{"compound": "tetragonal Mg5 S1 Se4", "space_group": "I-4m2, no. 119", "method": "WC", "remark": "doubtful", "mh* (harmonic average over directions) [m0]": 0.540}
{"compound": "trigonal Ca1 I6 Pb2", "space_group": "P3m1, no. 156", "system": "under biaxial strain of +1.5% in the (0001) plane, other dimensions fixed", "method": "r2SCAN+D3(BJ)", "mh* (harmonic average over directions) [m0]": 1.064}
{"compound": "orthorhombic Ge1 O6 Si2", "space_group": "C222, no. 21", "method": "DFT (PBEsol)", "remark": "doubtful", "mh* (harmonic average over directions) [m0]": 2.992}
{"compound": "tetragonal B2 N1 P1", "space_group": "P-4m2, no. 115", "method": "DFT (PBEsol)", "remark": "doubtful: the gap is so narrow that the bands may be inverted", "mh* (harmonic average over directions) [m0]": 0.244}
{"compound": "cubic Hf1 O6 Sr2 Zr1", "space_group": "Fm-3m, no. 225", "method": "r2SCAN+rVV10", "mh* (harmonic average over directions) [m0]": 1.284}
{"compound": "trigonal Mg1 O2 Zn1", "space_group": "P3m1, no. 156", "system": "under biaxial strain of +3% in the (0001) plane, other dimensions fixed", "method": "DFT (PBE)", "mh* (harmonic average over directions) [m0]": 0.882, "total energy per atom referenced to zero strain [meV/atom]": 18.51, "average in-plane stress (tensile positive) [GPa]": 7.632}
{"compound": "Pb2STe", "space_group": "Pmm2", "system": "+3% biaxial strain in the (100) plane, other dimensions held", "method": "DFT (PBEsol)", "mh* (harmonic average over directions) [m0]": 0.129, "total energy per atom referenced to zero strain [meV/atom]": 14.79, "average in-plane stress (tensile positive) [GPa]": 2.394}
{"compound": "BaSrZr2O6", "space_group": "P4/mmm", "system": "+3.6% biaxial strain in the (001) plane", "method": "DFT-LDA", "remark": "doubtful", "mh* (harmonic average over directions) [m0]": 1.290}
{"compound": "monoclinic Hf1 K2 Mg1 O4", "space_group": "C2/m, no. 12", "system": "+2% strain applied along the [001] axis", "method": "DFT (PBEsol)", "remark": "doubtful", "mh* (harmonic average over directions) [m0]": 1.991}
{"compound": "orthorhombic Cd1 Ge1 O4 Zn1", "space_group": "Imma, no. 74", "method": "PBE+D3(BJ)", "remark": "doubtful", "mh* (harmonic average over directions) [m0]": 1.481}
{"compound": "ZrGeO4", "space_group": "I-4m2", "system": "at 6 GPa", "method": "DFT (PBEsol)", "remark": "doubtful", "mh* (harmonic average over directions) [m0]": 4.553}
{"compound": "SnZnS2", "space_group": "R3m", "method": "GLLB-SC", "mh* (harmonic average over directions) [m0]": 0.633}
{"compound": "monoclinic P1 Pb1 Se3", "space_group": "P2_1/c, no. 14", "method": "DFT-LDA", "mh* (harmonic average over directions) [m0]": 0.853}
{"compound": "W2Se3Te", "system": "sheet, +0.75% uniaxial strain in its plane, at right angles to a shortest lattice vector", "method": "DFT (PBE)", "remark": "doubtful: the k-points may have missed a band edge, or a crossing of bands", "mh* (harmonic average over directions) [m0]": 0.463}
{"compound": "layered Li2MnO3", "space_group": "C2/m, no. 12", "system": "+0.8% strain applied along the [010] axis", "method": "PBE+U", "remark": "doubtful", "mh* (harmonic average over directions) [m0]": 1.993}
{"compound": "tetragonal scandium tantalate (ScTaO4)", "space_group": "P-4m2, no. 115", "system": "under 5 GPa", "method": "DFT (PBEsol)", "mh* (harmonic average over directions) [m0]": 1.143}
{"compound": "rhombohedral Bi1 Na1 O2", "space_group": "R-3m, no. 166", "system": "biaxial ε∥ = +4.5%, (10-10) plane", "method": "DFT (PBE)", "remark": "doubtful", "mh* (harmonic average over directions) [m0]": 2.048}
{"compound": "tin(IV) selenide (SnSe2)", "system": "free-standing 2D crystal, +6% equibiaxial in-plane strain", "method": "r2SCAN meta-GGA", "mh* (harmonic average over directions) [m0]": 1.694, "total energy per atom referenced to zero strain [meV/atom]": 68.88, "average in-plane stress σ2D (+ tensile, − compressive) [N/m]": 3.790}
{"compound": "beta-silicon carbide", "system": "biaxial ε∥ = -1.5%, (111) plane", "method": "DFT (PBE)", "mh* (harmonic average over directions) [m0]": 0.509, "total energy per atom referenced to zero strain [meV/atom]": 9.025, "average in-plane stress (tensile positive) [GPa]": -9.197, "expt.": "unstrained SiC (3C, F-43m): hole mass = 0.45 m_e"}
{"compound": "Ge3SiO8", "space_group": "C2", "system": "+2% biaxial strain in the (001) plane", "method": "GLLB-SC", "mh* (harmonic average over directions) [m0]": 3.365}
{"compound": "tetragonal Ba3 O5 Ti1", "space_group": "I4/mcm, no. 140", "system": "under biaxial strain of +1% in the (110) plane, other dimensions fixed", "method": "vdW-DF2", "remark": "doubtful", "mh* (harmonic average over directions) [m0]": 1.381}
{"compound": "orthorhombic silicon diselenide", "space_group": "Ibam, no. 72", "system": "biaxial ε∥ = +0.75%, (001) plane", "method": "PBEsol+D3", "remark": "doubtful: it relaxed to a cell whose proportions differ from the given one's by over 8%", "mh* (harmonic average over directions) [m0]": 1.045, "total energy per atom referenced to zero strain [meV/atom]": 0.361, "average in-plane stress (tensile positive) [GPa]": 0.295}
{"compound": "lithium calcium hexafluoroaluminate (LiCAF)", "method": "DFT (PBEsol)", "remark": "doubtful", "mh* (harmonic average over directions) [m0]": 7.468}
{"compound": "orthorhombic Ge1 Se2 Sn1", "space_group": "Pmc2_1, no. 26", "method": "DFT (PBE)", "mh* (harmonic average over directions) [m0]": 0.348}
{"compound": "monoclinic Bi1 S3 Sb1", "space_group": "C2, no. 5", "method": "r2SCAN+D4", "mh* (harmonic average over directions) [m0]": 0.824}
{"compound": "GaAl2N3", "space_group": "C222", "method": "DFT (PBEsol)", "mh* (harmonic average over directions) [m0]": 0.613}
{"compound": "S5 Se1 W3", "system": "free-standing 2D crystal", "method": "r2SCAN meta-GGA", "remark": "doubtful", "mh* (harmonic average over directions) [m0]": 0.406}
{"compound": "trigonal B1 Ga1 P2", "space_group": "P3m1, no. 156", "system": "biaxial ε∥ = -0.8%, (0001) plane", "method": "GLLB-SC", "mh* (harmonic average over directions) [m0]": 0.335}
{"compound": "B-Ta2O5", "space_group": "C2/c", "method": "DFT (PBE)", "mh* (harmonic average over directions) [m0]": 3.817}
{"compound": "wurtzite CdTe", "space_group": "P63mc", "system": "+2% biaxial strain in the (0001) plane", "method": "revPBE", "mh* (harmonic average over directions) [m0]": 0.141, "total energy per atom referenced to zero strain [meV/atom]": 5.590, "average in-plane stress (tensile positive) [GPa]": 1.176, "expt.": "unstrained CdTe (zincblende, F-43m): hole mass = 0.63 m_e (300 K)"}
{"compound": "monoclinic O6 Se2 Ti1 Zr3", "space_group": "Pm, no. 6", "method": "DFT (PBE)", "remark": "doubtful", "mh* (harmonic average over directions) [m0]": 0.607}
{"compound": "tetragonal Hf1 O9 Sr3 Ti2", "space_group": "P4/mmm, no. 123", "method": "DFT (PBEsol)", "mh* (harmonic average over directions) [m0]": 1.385}